DFT results

Within r2SCAN+rVV10, the band of the bend of OH bonded to Hf and Si (one mode per cell) at the reacting site after the step O-HfCl3* + H → O-HfCl2* + HCl (earlier: HfCl4 binds at O-H and loses Cl as HCl) on α-cristobalite SiO2(101) slab bearing 4.9 single silanols (≡Si-OH) per square nanometer of surface (1.6 nm² cell) (remark: such values missed their lab check in r2SCAN+rVV10; the product may have lower forms) is found to have a harmonic vibrational wavenumber ν̃ of 1103 cm-1.